Calculated properties

Sn<sub>2</sub>S<sub>3</sub>Se [Ima2]; r²SCAN; calculated maximum bandgap in the neighbourhood of the Fermi energy: 1.056 eV; calculated gap between the highest occupied and lowest unoccupied levels: 1.056 eV
FePd<sub>2</sub>Co<sub>3</sub>Ni<sub>3</sub> [P31m]; optB88-vdW (remark: doubtful: it includes the strain energy of another functional's geometry); mixing enthalpy with respect to P3m1 FeCoNi and P3m1 PdCoNi: -18.41 meV per atom
In<sub>3</sub>GaTe<sub>3</sub>Se [Immm]; GGA-PBEsol; formation energy per atom: -0.30 eV/atom
Ge<sub>5</sub>SiN<sub>8</sub> [I-4], neutral N-site vacancy (next to 3 Ge), pure-element reservoirs, 28-atom supercell; AM05 (remark: doubtful: it includes the strain energy of another functional's geometry); ΔE<sub>f</sub>: 2.42 eV